First-principles data

Compound; Space group; Case; Functional; Remark; Result
polar orthorhombic HfO2; Pca21, No. 29; In replacing Hf, charge -2, spin 1/2, about C1 symmetry, nucleus: O with 3 Hf at 2.10 to 2.17 Å and 1 In at 2.26 Å, 2.26 Å from the atom with the most spin; HSE06; "this charge is never the stable one; the electron may be partly the host's own"; "oxygen-17 hyperfine interaction tensor eigenvalue closest to zero -80.9 MHz; ¹⁷O A-tensor eigenvalue of intermediate magnitude -81.1 MHz; ¹⁷O A-tensor eigenvalue of largest magnitude -97.4 MHz; core-polarization contribution to the ¹⁷O isotropic hyperfine coupling constant 3.02 MHz"
Y-doped polar orthorhombic HfO2 (Pca2₁) with Y on 6.25% of cation sites and charge-compensating vacancies on 1.56% of O sites; -; (001) film at -2% biaxial strain, one quasi-random Hf30Y2O63 cell, uniform polarization reversal with oxygen crossing the cation planes, through Pbcm; r²SCAN+rVV10; -; "average relative displacement of anions and cations on polarization reversal 0.697 angstrom; average effective charge carried by an anion during switching -1.98 e"
fluorinated wurtzite ZnO(10-10), with 11.9 F per nm²; -; "B atom (in B2H6; bonded to 3 H, and to O of the surface) of reacted B2H6 (rearranged), coverage 0.75 per nm²"; PBEsol ΔSCF on r²SCAN+rVV10 geometries; "its lab check passed, but had no case like this; the surface is metastable, as it has a lower form; other products may be lower"; EB(B 1s) (adsorbate-free surface E_vac = 0, calibrated to one experimental line) 196.66 eV
gas-phase formation of InBrCl2 and HCl from InCl3 and HBr by protonolysis; -; -; ωB97X-D3(BJ); -; "r(In–Cl) of the reacting bond in the first reactant 2.28 angstrom; Mayer bond order in reactant 1 of the In–Cl bond involved in the reaction 1.06; Hirshfeld charge q_In in reactant 1 0.67 e; internuclear distance of the reacting H–Br bond in the second reactant 1.42 angstrom; MBO of the reacting H–Br bond in reactant 2 0.99"
Ca-substituted polar orthorhombic HfO2 with Ca on 3.12% of cation sites, having compensating vacancies on 1.56% and uncompensated vacancies on 3.12% of its O sites; -; stress-free, one quasi-random Hf31CaO61 cell, single domain, axis 1 the long one and 3 along the polarization as counted from fluorite; r²SCAN; not checked against measurements; "piezoelectric strain constant d33 -2.1 pm/V; piezoelectric strain constant d31 -2.8 pm/V; piezoelectric strain constant d32 -1.7 pm/V; piezoelectric strain constant d15 -3.1 pm/V; piezoelectric strain constant d24 6.2 pm/V; piezoelectric strain coefficient d33,f of a laterally clamped film, along c -3.51 pm/V"
Ga2O3 (amorphous); -; "Ga atom (bonded to 4 O; to 5 O without the defect; 2.13 Å from the defect) at an O vacancy (charge 0; the missing O was bonded to 3 Ga; nearest metals Ga at 1.7 Å, Ga at 1.7 Å, Ga at 2.1 Å, Ga at 3.1 Å and Ga at 3.2 Å)"; LAK on r²SCAN geometries; "such values missed their lab check; a learned potential made the glass"; NQCC C_Q for Ga-71 -19.5 MHz
GaN; -; Cd replacing Ga paired with a Li interstitial defect, charge 0, atom: Cd with 4 N at 2.13 to 2.25 Å and 1 Li at 2.40 Å, part of the defect; r²SCAN ΔSCF; such values missed their lab check, which had only other elements; "Cd 3d core-level shift with respect to Cd_Ga in the -1 charge state 0.72 eV; initial-state Cd 3d binding-energy shift with respect to the Cd_Ga defect with charge -1 0.76 eV; final-state contribution to the Cd 3d core-level shift relative to Cd on the Ga site in charge state -1 -0.04 eV"
amorphous Ga-Zn oxide (Ga:Zn = 1:5); -; "O atom (bonded to 1 Ga and 3 Zn; 3.32 Å from the defect) at an O vacancy (charge +2; the missing O was bonded to 1 Ga and 2 Zn; nearest metals Zn at 2.0 Å, Zn at 2.7 Å, Ga at 2.7 Å, Zn at 2.8 Å and Zn at 3.0 Å)"; r²SCAN; "not checked against measurements; a learned potential made the glass; includes a lasting rearrangement of the glass; without the cell's charged background, about 0.2 eV higher per unit of positive charge; with the core hole its sign may differ"; "initial-state O 1s core-level binding energy shift relative to the O average in the defect-free film 0.32 eV; ΔEB(O 1s, initial state) with respect to the same site in the defect-free cell 0.44 eV"
amorphous InGaZnO4 surface with OH at an areal density of 6.9 nm⁻²; -; "surface O atom (bonded to Ga and Zn, and to Ta of the adsorbate; 0.9 Å below the adsorbate-free surface's top heavy atom) beside the adsorbed product of the step O-Ta(NtBu)(NEt2)2* + H2O → O-Ta(NtBu)(NEt2)(OH)* + HNEt2 (earlier: Ta(NtBu)(NEt2)3 binds at O-H and loses NEt2 as HNEt2), coverage 0.86 per nm²"; HSE06 ΔSCF on r²SCAN+rVV10 geometries; "its lab check passed, but had no case like this; one small patch, and a learned potential made the glass; the surface is metastable, as it has a lower form; the product may have lower forms"; "EB(O 1s) (adsorbate-free surface E_vac = 0, calibrated to one experimental line) 534.72 eV; binding energy offset of the oxygen 1s photoemission peak from the substrate's own peak 0.18 eV"
BN; F-43m, No. 216; Br interstitial defect, in the lowest form on its migration path; GGA-PBEsol; "a rival form or path lies close; not checked against measurements"; "relaxation volume in charge state -1 with the Fermi level at the valence band maximum 26.5 Å3; V_rel (q = -1, EF = CBM) 26.1 Å3"
amorphous indium gallium zinc oxide with an atomic ratio of In:Ga:Zn = 3:1:2; -; "In atom (bonded to 5 O; 3.92 Å from the defect) at an O vacancy holding two H (charge +2; as one H on metal and a hydroxyl; the missing O was bonded to 4 In; nearest metals In at 2.1 Å, In at 2.3 Å, In at 2.3 Å, In at 2.6 Å and Ga at 3.5 Å)"; r²SCAN; "not checked against measurements; a learned potential made the glass; without the cell's charged background, about 0.2 eV higher per unit of positive charge; with the core hole its sign may differ"; "initial-state In 1s core-level binding energy shift relative to the In average in the defect-free film 0.21 eV; ΔEB(In 1s, initial state) with respect to the same site in the defect-free cell 0.22 eV"
hydroxylated α-Al2O3(0001), with 15.3 bridging OH per nm²; -; intact adsorbed SiMe3(NEt2), coverage 0.73 per nm²; r²SCAN on r²SCAN+rVV10 geometries; -; vacuum-level shift upon adsorption (vs. the adsorbate-free surface) -0.04 eV
Ni on an Al site at the Σ7 (321)[-111] symmetric tilt grain boundary of CsCl-structured RuAl; -; one solute atom per 1.00 nm²; r²SCAN; not checked against measurements; E_seg,min (from a substitutional site in bulk RuAl, negative if bound) -0.27 eV
amorphous As2Se3 with one added Rh atom; -; mean over cells' lowest sites; HSE06 on r²SCAN geometries; "not checked against measurements; a learned potential made the glass; the guest binds to a flaw of the glass in some cells"; "transition level ε(+3/+1) measured from the VBM 0.37 eV; transition level ε(+1/-1) measured from the VBM 0.92 eV"
amorphous In-Ga oxide (In:Ga = 1:2); -; In atom (bonded to 5 O at 2.08 to 2.22 Å), defect-free, quenched sample 4; r²SCAN with semicore states; "such values missed their lab check, which had only other elements; a learned potential made the glass"; nuclear quadrupole interaction constant C_Q(¹¹⁵In) 330 MHz
6-fold site of α-AlF3(01-12); -; reaction Al(TMEDA)* + 3 F* → Al vacancy + AlF3(TMEDA)(g) (TMEDA = tetramethylethylenediamine) at a top Al atom (originally bonded to 6 F), 1.92 nm² cell; rev-vdW-DF2//r²SCAN+rVV10; not checked against measurements; E_des of the etch product 5.32 eV
reaction Hf(NH3)CpCl* → Hf(HCl)(NH2)(Cp)* on Hf/N-terminated HfN(100); -; -; harmonic transition-state theory on optB88-vdW//rev-vdW-DF2; "the same calculation in rev-vdW-DF2 missed its lab check on barriers; only an estimate, as no saddle converged; a reactant or product has no intact minimum"; "log10 of the forward rate constant in s⁻¹ at 200 °C -3.7; log10 of the forward rate constant in s⁻¹ at 300 °C -0.5; log10 of the forward rate constant in s⁻¹ at 400 °C 1.8"
AlH2F(ads) → AlH2(ads) + F(ads) on Al-terminated NiAl(100); -; -; optB88-vdW//rev-vdW-DF2; the same calculation in rev-vdW-DF2 missed its lab check; "forward activation barrier from the adsorbed reactant 0.37 eV; saddle-point energy with respect to the gaseous reactant -2.19 eV"
amorphous indium gallium zinc oxide with an atomic ratio of In:Ga:Zn = 3:1:1; -; In atom (bonded to 6 O at 2.12 to 2.25 Å) (the lower in coupling of 2 such), defect-free, quenched sample 7; r²SCAN with semicore states; "such values missed their lab check, which had only other elements; a learned potential made the glass"; nuclear quadrupole interaction constant C_Q(¹¹⁵In) -171 MHz
amorphous GeS2; -; reaction Ge-S + H2 → Ge-H + H-S of one molecule with one Ge-S bond, at one 2.14 Å bond picked for a low product, with the attacked Ge bonded to 3 S, and the leaving S to 2 Ge at an angle of 104° to the bond; r²SCAN on r²SCAN+rVV10 geometries; "the same calculation in r2SCAN+rVV10 missed its lab check on reaction energies; a learned potential made the glass; the attacked bond doesn't fully break"; net reaction energy E_rxn (reference: molecule in vacuum and empty glass matrix, negative values favorable) -0.55 eV
AlN; -; Hg replacing Al, charge 0, spin 1/2, about C3v symmetry, nucleus: Hg with 4 N at 2.16 to 2.27 Å, part of the defect, 2.27 Å from the atom with the most spin; r²SCAN on HSE06 geometries; the isotropic part lacks core polarization; "¹⁹⁹Hg isotropic hyperfine coupling constant A_iso -964 MHz; anisotropic ¹⁹⁹Hg hyperfine constant b (A∥ = a + 2b) 123 MHz"
amorphous indium gallium zinc oxide with an atomic ratio of In:Ga:Zn = 1:4:1; -; "Zn atom (bonded to 4 O; 2.74 Å from the defect) at interstitial H (charge -1; as H on metal; nearest metals Ga at 1.6 Å, Zn at 2.7 Å, Ga at 3.1 Å, Ga at 3.2 Å and Zn at 3.3 Å)"; r²SCAN; "such values missed their lab check; a learned potential made the glass; usually not the lowest form at this charge"; "nuclear quadrupole coupling constant C_Q of ⁶⁷Zn 21.4 MHz; quadrupolar asymmetry parameter ηQ 0.72"
F-terminated 4H-SiC(0001), one F per top Si atom; -; etch step (*C)3SiF + F(g) → (*C)2SiF2 + *C• (F• breaking the Si-C back bond, from the Si side), 0.98 nm² cell; HSE06-D3(BJ)//r²SCAN+rVV10; "not checked against measurements; on the hexagonally stacked one of this polytype's two terraces"; "adsorption energy before reaction (negative if bound) -0.04 eV; product energy with respect to the separated reactants -1.11 eV"
amorphous indium gallium zinc oxide with an atomic ratio of In:Ga:Zn = 10:1:1; -; "Ga atom (bonded to 4 O; 3.82 Å from the defect) at an O vacancy with one H 2.3 Å away (charge -1; as H on metal; the missing O was bonded to 3 In; the metals nearest to the vacant site are In at 1.5 Å, In at 1.9 Å, In at 2.3 Å, In at 3.1 Å and In at 3.5 Å)"; r²SCAN; "not checked against measurements; a learned potential made the glass; it may ionize in a larger cell; metals trap two of the electrons, and in HSE06 such forms are almost never as stable as charge +1; without the cell's charged background, about 0.2 eV higher per unit of positive charge; with the core hole its sign may differ"; "initial-state Ga 1s core-level binding energy shift relative to the Ga average in the defect-free film 0.14 eV; ΔEB(Ga 1s, initial state) with respect to the same site in the defect-free cell 0.05 eV"